Computed values

- Ca3AsN [Pnma]: r²SCAN band gap's slope at 300 K (by thermal expansion) 0.08 meV/K, band gap's zero point shift (by thermal expansion) 14 meV, band gap's shift at 300 K (by thermal expansion) 31 meV
- MgZn2N2 [P-3m1]: r²SCAN band gap's slope at 300 K (by thermal expansion) -0.26 meV/K, band gap's zero point shift (by thermal expansion) -47 meV, band gap's shift at 300 K (by thermal expansion) -99 meV
- Sr2SnS4 [Ama2]: r²SCAN band gap's slope at 300 K -1.36 meV/K, band gap's zero point shift -258 meV, band gap's shift at 300 K -540 meV, band gap's change from 0 to 300 K -282 meV, mean electronic permittivity 4.80
- Ba2GeSe4 [P21/m]: r²SCAN band gap's slope at 300 K -0.66 meV/K, band gap's zero point shift -152 meV, band gap's shift at 300 K -328 meV, band gap's change from 0 to 300 K -176 meV, mean electronic permittivity 5.50
- Ba$_3$Ge$_2$B$_6$O$_{16}$ [P$\bar{1}$]: r²SCAN band gap's slope at 300 K (by thermal expansion) -0.09 meV/K, band gap's zero point shift (by thermal expansion) -31 meV, band gap's shift at 300 K (by thermal expansion) -49 meV
- ordered ZnSe$_{0.75}$S$_{0.25}$ [P$\bar{4}$3m]: r²SCAN band gap's slope at 300 K (by thermal expansion) -0.09 meV/K, band gap's zero point shift (by thermal expansion) -19 meV, band gap's shift at 300 K (by thermal expansion) -35 meV
- ordered Ge$_{0.25}$Si$_{0.75}$O$_2$ [P3$_2$21]: r²SCAN band gap's slope at 300 K (by thermal expansion) -0.07 meV/K, band gap's zero point shift (by thermal expansion) -24 meV, band gap's shift at 300 K (by thermal expansion) -34 meV
- ZrO$_2$ [Pca2$_1$]: r²SCAN band gap's slope at 300 K -0.68 meV/K, band gap's zero point shift -539 meV, band gap's shift at 300 K -641 meV, band gap's change from 0 to 300 K -102 meV, mean electronic permittivity 5.00; vs lab value: ZrO2 (tetragonal, P42/nmc): electronic permittivity = 4.9 (orientation average)